First-principles data

With HSE, we obtain for the (210) surface of ZnS2 in Pa-3 (ending in half a plane of Zn over S, from the bulk band edges) a conduction band minimum below the vacuum level of 3.4 eV.
Calculations on N substituting for O in ordered Hf₀.₅Ti₀.₅O₂ in P1̄, triclinic (site 2i at 0.22 0.08 0.88) with HSE (remark: further charges may be stable) yield a (3+/+) charge transition level above the VBM of 1.71 eV, a (3+/+) charge transition level below the CBM of 3.24 eV, a (+/0) charge transition level above the VBM of 1.92 eV, a (+/0) charge transition level below the CBM of 3.04 eV, a (0/-) charge transition level above the VBM of 2.18 eV and a (0/-) charge transition level below the CBM of 2.78 eV.
With HSE, we obtain for a vacant In site in AgCd₂InSe₄ in I4̄2m, tetragonal (remark: further charges may be stable) a (2+/+) charge transition level above the VBM of 0.26 eV, a (2+/+) charge transition level below the CBM of 0.93 eV, a (+/0) charge transition level above the VBM of 0.53 eV, a (+/0) charge transition level below the CBM of 0.66 eV, a (0/-) charge transition level above the VBM of 0.63 eV and a (0/-) charge transition level below the CBM of 0.57 eV.
With HSE, we obtain for the (001) surface of BaWO4 in P21/c (ending in O over 2 O, from the bulk band edges) an ionization potential (IP) of 6.7 eV.
Calculations on C on P's site in NaZnP in P4/nmm with r2SCAN with HSE06 band edges yield a ZPL energy for electron capture by the 0 charge state of 1.36 eV, a reorganisation energy λ for electron capture by a centre of charge 0 of 0.38 eV, a mean phonon energy E_ph for capture of an electron by the 0 charge state of 28 meV, a lower-bound Huang-Rhys factor for capture of an electron by the defect with charge 0 of 13.3, a classical activation energy for non-radiative electron capture by a centre of charge 0 of 0.63 eV and a photoluminescence peak energy for radiative recombination of a conduction-band electron with the defect in charge state 0 of 0.98 eV.
Calculations on the (001) surface of Pd(NO3)2 in P21/c (ending in O over O) with r2SCAN+rVV10 yield an outward relaxation of surface O atoms relative to the slab center of -0.52 Å.
Calculations on La substituting for Ba in BaCuScTe₂Se in Cmcm, orthorhombic with HSE (remark: further charges may be stable) yield a (+/0) charge transition level above the VBM of 1.00 eV and a (+/0) charge transition level below the CBM of 0.02 eV.
Calculations on F migration by the interstitial mechanism in SiO2 (α-quartz, charge -1) with RPA+ on r2SCAN's orbitals (remark: this method missed its lab check) yield a barrier height for migration in the [0 0 1] direction of 0.27 eV.
Calculations on interstitial N in wurtzite AlN in P6₃mc, hexagonal with r²SCAN yield a metastable (2-/3-) charge transition level above the VBM of 3.72 eV.
With HSE, we obtain for an Al antisite on the Mg site in normal spinel MgAl₂O₄ (remark: further charges may be stable) a (+/0) charge transition level above the VBM of 7.09 eV and a (+/0) charge transition level below the CBM of 0.09 eV.
With HSE, we obtain for Ni interstitial migration in GeO₂ (α-quartz, q = +2, unpaired electrons: 2) (remark: this method missed its lab check) a barrier height for migration in the [0 0 1] direction of 0.13 eV.
Calculations on N substituting for O in WOF₄ in I4, tetragonal with r2SCAN+rVV10 with HSE06 band edges (remark: further charges may be stable) yield a ZPL energy for electron capture by the 0 charge state of 2.55 eV, a reorganisation energy λ for electron capture by a centre of charge 0 of 1.14 eV, a mean phonon energy E_ph for capture of an electron by the 0 charge state of 64 meV, a lower-bound Huang-Rhys factor for capture of an electron by the defect with charge 0 of 17.8, a classical activation energy for non-radiative electron capture by a centre of charge 0 of 0.44 eV and a photoluminescence peak energy for radiative recombination of a conduction-band electron with the defect in charge state 0 of 1.41 eV.